DFT results

compound, symmetry, case, experimental value, method, remark, result
NbRu3Al2, Cmmm, -, -, PET-OMat-S (machine-learned potential), -, bulk modulus B0 212 GPa
SrAs2, #11, -, -, DFT (PBEsol), -, theoretical density 5.317 g/cc; average nearest-neighbor distance ⟨dNN⟩ 2.731 Å; lattice parameter a 4.546 Å; unit-cell parameter b 3.891 Å; lattice constant c 8.535 Å; conventional unit cell angle β 100.7 degrees
PtCu3, Pm-3m, -, "band gap 0 eV (ordered L1_2, metallic, no gap)", rMGGAC, -, theoretical band gap 0.00 eV
YHfZr, P3m1, -, -, DFT (PBEsol), doubtful, electron-phonon resistivity at 300 K 79.7 μΩ cm
Ta3Cu2, #139, -, -, DFT (r2SCAN), -, electron-phonon resistivity at 300 K 23.7 μΩ cm
Mg2SbN, #166, in the Mg2BiN lattice, -, DFT (r2SCAN), -, lowest Γ-point phonon frequency excluding acoustic modes (imaginary reported as negative) 42.43 cm⁻¹
Zn3Hg3Se5Te, #156, -, -, DFT (LDA), doubtful: it includes the strain energy of another functional's geometry, ΔHf -0.33 eV per atom
MgGaAlSeS2Te, #1, -, -, hybrid DFT (HSE06), -, average volume per atom 25.5 Å³/atom
MgZn4Se2Te3, R3m, -2% uniaxial strain along [1-100], -, SevenNet-l3i5 (machine-learned potential), -, energy difference ΔE with respect to the unstrained lattice 1.788 meV per atom; stress along the uniaxial loading direction (positive for tension) -0.990 GPa
MgTiRhTl, F-43m, -, -, DD-r²SCANH, -, theoretical smallest valence-to-conduction band gap at the same k-point 1.330 eV
ZnPd2Cu, #225, -, -, TPSS, doubtful: it includes the strain energy of another functional's geometry, ΔHf -0.41 eV per atom
InGaAs2O8, #71, -, -, DFT (PBEsol), -, hole effective mass (harmonic mean over directions) 1.396 m_e; GH 89.11 GPa; E_Hill 230.8 GPa; highest Γ-point phonon frequency of the simulation cell 788.7 cm⁻¹; enthalpy of mixing ΔH_mix from the Cmmm end members GaAsO4 and InAsO4 20.44 meV per atom; Poisson's ratio (Voigt–Reuss–Hill average) 0.295
Mg2ZnCdSe4, #82, -, -, DFT (r2SCAN), -, ΔHf -1.13 eV per atom
anti-CdI2-type Ti2O, #164, -1% uniaxial deformation along [1-100], -, HISS, -, lowest Γ-point phonon frequency excluding acoustic modes (imaginary reported as negative) 195.8 cm⁻¹
Li2CdTiO4, #82, -, -, DFT (PBEsol), -, average high-frequency dielectric constant 3.810; orientationally averaged refractive index in the long-wavelength limit 1.952; refractive index difference ne − no 0.079
MoNi2Ga, #123, -, -, MACE-MPA-0 (machine-learned potential), -, lowest Γ-point phonon frequency excluding acoustic modes (imaginary reported as negative) 115.0 cm⁻¹
KLiMg3O4, Cm, -, -, HISS, -, transverse acoustic velocity vT in polycrystalline form 4.228 km s⁻¹; ΘD (elastic) 607.9 K
Hf2VPd2, #139, -, -, DFT (PBEsol), -, theoretical band gap 0.00 eV
FeGa, Pm-3m, -, -, PBEsol+DMFT, -, max. long-lived d moment (PM state) 0.944 μB; maximum equal-time d-shell moment 1.941 μB; quasiparticle mass enhancement 1/Z 2.127
MnPd2PtO6, #65, -, -, LDA+U, -, D(E) averaged from about 0.2 eV below to about 0.2 eV above EF 0.378 states/eV per atom; spin polarization near the Fermi level -6.50 %; largest single-site spin moment (m_max) 4.460 μB
SnGeSi, #12, "biaxial ε∥ = -0.8%, (100) plane", -, DFT (PBEsol), -, average volume per atom 25.0 Å³/atom
GaIn4AsN4, #8, -, -, PET-OMat-S (machine-learned potential), -, average volume per atom 17.2 Å³/atom
MgIrAgAl, F-43m, -, -, MS1, -, D(E) averaged from about 0.2 eV below to about 0.2 eV above EF 0.337 states/eV per atom; average band velocity magnitude at EF 8.770 10⁵ m/s; isotropically averaged Drude plasma energy 7.032 eV; ρ0λ averaged over transport directions 9.739 10⁻¹⁶ Ω m²
Mo2Ru, #139, -, -, DFT (PBEsol), -, ΔHf 0.23 eV per atom